formula & symmetry & theory & optical reflectivity R at 450 nm [%] & optical reflectivity R at 550 nm [%] & optical reflectivity R at 633 nm [%] & optical reflectivity R at 650 nm [%] \\
\hline
Zr3Al5 & Pmmm & r²SCAN & 50 & 51 & 52 & 52 \\
GaCr$_{2}$Se$_{4}$ & Fd$\bar{3}$m, no. 227 & r²SCAN & 25 & 29 & 28 & 27 \\
Tb$_{3}$ReB$_{7}$ & Cmcm, no. 63 & r²SCAN & 37 & 42 & 41 & 41 \\
Y3Au2Sn4 & C2/m & r²SCAN & 48 & 47 & 47 & 46 \\
Sr2Ag3Al4Sn & P-4m2 & r²SCAN & 54 & 58 & 57 & 56 \\
LaRu$_{2}$Ga$_{2}$C & P4/mmm, no. 123 & r²SCAN & 42 & 47 & 48 & 50 \\
Zr$_{2}$Ir$_{5}$Al & Pbam, no. 55 & r²SCAN & 53 & 52 & 50 & 50 \\
CaLaPtSi$_{3}$ & Fmmm, no. 69 & r²SCAN & 43 & 49 & 46 & 45 \\
CaAg$_{6}$Sn$_{2}$ & P4/mmm, no. 123 & r²SCAN & 57 & 63 & 61 & 62 \\
Sr$_{3}$Fe$_{2}$ZrO$_{9}$ & P$\bar{3}$m1, no. 164 & r2SCAN+U & 19 & 10 & 15 & 17 \\
SrMg$_{2}$Cu$_{2}$Sn$_{2}$ & R$\bar{3}$m, no. 166 & r²SCAN & 49 & 47 & 48 & 47 \\
SrCaAu$_{2}$P$_{2}$ & P$\bar{3}$m1, no. 164 & r²SCAN & 43 & 45 & 43 & 43 \\
Y5AuZn4 & P4/mmm & r²SCAN & 46 & 48 & 48 & 49 \\
MnH2Se2 & C2/m & r2SCAN+rVV10 & 35 & 31 & 34 & 35 \\
LaCu$_{3}$P$_{2}$ & C2/m, no. 12 & r²SCAN & 47 & 45 & 46 & 46 \\
LaAu$_{2}$Sn$_{2}$ & I4/mmm, no. 139 & r²SCAN & 56 & 56 & 57 & 58 \\
YRu4P12 & Im-3 & r²SCAN & 43 & 43 & 45 & 45 \\
BaInGe & P63/mmc & r²SCAN & 44 & 43 & 40 & 39 \\
LaAgSbO & P4/nmm & r²SCAN & 31 & 18 & 12 & 22 \\
Mg$_{2}$Pd$_{3}$Zn & Cmmm, no. 65 & r²SCAN & 51 & 59 & 67 & 69 \\
HfNiZn2 & Cmcm & r²SCAN & 42 & 48 & 56 & 58 \\
CuGa$_{5}$ & Cmmm, no. 65 & r²SCAN & 84 & 84 & 83 & 82 \\
Nb$_{3}$In & Cmcm, no. 63 & r²SCAN & 54 & 55 & 58 & 58 \\
L21 InAg2Ho & - & r²SCAN & 51 & 61 & 56 & 55 \\
Ca$_{2}$P & I4/mmm, no. 139 & r2SCAN+rVV10 & 30 & 24 & 26 & 27 \\
LaRh$_{4}$As$_{3}$ & P4/mmm, no. 123 & r²SCAN & 49 & 51 & 57 & 59 \\
BaPt6B2 & P6/mmm & r²SCAN & 49 & 46 & 44 & 45 \\
SrCa$_{3}$Pd & Pmn2$_{1}$, no. 31 & r2SCAN+rVV10 & 60 & 71 & 75 & 76 \\
Ta$_{8}$NbW$_{2}$ & C2/m, no. 12 & r²SCAN & 47 & 47 & 49 & 50 \\
YRuPdGe$_{2}$ & I$\bar{4}$m2, no. 119 & r²SCAN & 39 & 43 & 58 & 60 \\
Y$_{6}$PtTe$_{3}$S$_{2}$ & C2/m, no. 12 & r2SCAN+rVV10 & 24 & 28 & 31 & 31 \\
La$_{2}$Zn$_{6}$In & P$\bar{3}$m1, no. 164 & r²SCAN & 61 & 61 & 63 & 64 \\